First-principles data

W diffusion in bulk hcp Ru by RPBE (remark: the same calculation in r2SCAN missed its lab check) → migration energy of the W–vacancy pair on Ru sites 2.26 eV